Calculated properties

At the HISS level, P on C's site with added H near the interface of SiO2 on 4H-SiC(11-20) (2.1 Å into the 4H-SiC from interface 1) (remark: one site in one model; includes a wider rearrangement of the stack; the same calculation in HSE06 missed its lab check) shows a (+2/0) charge transition level above the VBM of 4H-SiC of 1.29 eV.